Computed values

Fm-3m CsF(110) on Fddd Ag2SeO4(011); r2SCAN+rVV10; ideal work of separation: 0.723 J/m²; shortest interfacial contact distance: 2.31 Å; interfacial dipole energy: -1.79 eV
orthorhombic MgB4 (001) deposited on tetragonal MgSiAs2 (110); r2SCAN+rVV10; ideal work of separation: 1.85 J/m²; shortest interfacial contact distance: 2.05 Å; interfacial dipole energy: -0.0603 eV
hexagonal GaN (11-20) deposited on orthorhombic MoO3 (100); r2SCAN+rVV10; ideal work of separation: 0.814 J/m²; shortest interfacial contact distance: 2.00 Å; interfacial dipole energy: -0.604 eV
Fm-3m VN(100) on P63/mmc ZrNi3(10-10); r2SCAN+rVV10; ideal work of separation: 2.54 J/m²; shortest interfacial contact distance: 1.93 Å; work function of VN minus that of ZrNi3: -1.28 eV